First-principles data

DFT-r2SCAN gives monoclinic Ta₄CS₅ (space group C2/m, monoclinic) a 5d orbital population per Ta atom (occupied states) of 3.8, a 2p orbital population per C atom (occupied states) of 3.3, an occupied C 2p band center relative to the Fermi level of -5.94 eV, a 3p orbital population per S atom (occupied states) of 4.5 and an occupied S 3p band center relative to the Fermi level of -4.52 eV. DFT-r2SCAN predicts that triclinic Au₈ZnGa₂ (space group P-1, triclinic) has a 4p orbital population per Ga atom (occupied states) of 2.6 and an occupied Ga 4p band center relative to the Fermi level of -4.21 eV. DFT-r2SCAN predicts that orthorhombic RbOCN (space group Ima2, orthorhombic) has a 4p orbital population per Rb atom (occupied states) of 6.0, a Rb 4p-band center vs. VBM (occupied states) of -8.74 eV, a 2p orbital population per C atom (occupied states) of 1.9, a C 2p-band center vs. VBM (occupied states) of -4.11 eV, a 2p orbital population per O atom (occupied states) of 4.7 and an O 2p-band center vs. VBM (occupied states) of -3.68 eV. DFT-r2SCAN predicts that tetragonal ordered LaIr₂As₀.₅P₁.₅ (space group P-4m2, tetragonal) has a 5d orbital population per La atom (occupied states) of 2.4, an occupied La 5d band center relative to the Fermi level of -3.23 eV, a 4f orbital population per La atom (occupied states) of 0.2, an occupied La 4f band center relative to the Fermi level of -2.15 eV, a 5d orbital population per Ir atom (occupied states) of 7.8 and an occupied Ir 5d band center relative to the Fermi level of -3.54 eV. DFT-r2SCAN predicts that orthorhombic ZrIrGe (space group Pnma, orthorhombic) has a 4d orbital population per Zr atom (occupied states) of 3.1, an occupied Zr 4d band center relative to the Fermi level of -2.66 eV, a 5d orbital population per Ir atom (occupied states) of 8.0, an occupied Ir 5d band center relative to the Fermi level of -3.33 eV, a 4s orbital population per Ge atom (occupied states) of 1.3 and an occupied Ge 4s band center relative to the Fermi level of -9.95 eV. DFT-r2SCAN gives tetragonal BaCuSi₃ (space group I4mm, tetragonal) a 5p orbital population per Ba atom (occupied states) of 5.9, an occupied Ba 5p band center relative to the Fermi level of -13.44 eV, a 3d orbital population per Cu atom (occupied states) of 9.7, an occupied Cu 3d band center relative to the Fermi level of -3.74 eV, a 3p orbital population per Si atom (occupied states) of 3.1 and an occupied Si 3p band center relative to the Fermi level of -3.60 eV. r2SCAN+rVV10 predicts that tetragonal Cs₃Nb₂OCl₁₀ (space group I4/mmm, tetragonal) has a 5p orbital population per Cs atom (occupied states) of 6.0, a Cs 5p-band center vs. VBM (occupied states) of -8.11 eV, a 4d orbital population per Nb atom (occupied states) of 3.0, a Nb 4d-band center vs. VBM (occupied states) of -4.90 eV, a 2p orbital population per O atom (occupied states) of 4.6 and an O 2p-band center vs. VBM (occupied states) of -5.59 eV. DFT-r2SCAN gives orthorhombic ZrCu₇In₅ (space group Imm2, orthorhombic) a 5p orbital population per In atom (occupied states) of 2.4 and an occupied In 5p band center relative to the Fermi level of -3.64 eV. r2SCAN+rVV10 predicts that triclinic C₂₆H₃₂N₈O₆S₂ (space group P-1, triclinic) has a 2p orbital population per N atom (occupied states) of 3.8, a N 2p-band center vs. VBM (occupied states) of -5.01 eV, a 3p orbital population per S atom (occupied states) of 1.5 and a S 3p-band center vs. VBM (occupied states) of -7.86 eV. DFT-r2SCAN gives Y2TiIr4Si3 (space group P-4m2) a 4d orbital population per Y atom (occupied states) of 2.0, an occupied Y 4d band center relative to the Fermi level of -2.92 eV, a 3d orbital population per Ti atom (occupied states) of 2.8, an occupied Ti 3d band center relative to the Fermi level of -2.48 eV, a 5d orbital population per Ir atom (occupied states) of 8.1 and an occupied Ir 5d band center relative to the Fermi level of -3.46 eV. r2SCAN+rVV10 gives C6H7NO2S (space group Pc) a 2p orbital population per C atom (occupied states) of 2.9, a C 2p-band center vs. VBM (occupied states) of -4.03 eV, a 1s orbital population per H atom (occupied states) of 0.6, a H 1s-band center vs. VBM (occupied states) of -5.61 eV, a 2p orbital population per O atom (occupied states) of 4.8 and an O 2p-band center vs. VBM (occupied states) of -3.07 eV. r2SCAN+rVV10 gives tetragonal TbScSb (space group P4/nmm, tetragonal) a 5d orbital population per Tb atom (occupied states) of 2.3, an occupied Tb 5d band center relative to the Fermi level of -1.91 eV, a 3d orbital population per Sc atom (occupied states) of 1.9, an occupied Sc 3d band center relative to the Fermi level of -1.28 eV, a 5s orbital population per Sb atom (occupied states) of 1.5 and an occupied Sb 5s band center relative to the Fermi level of -9.93 eV.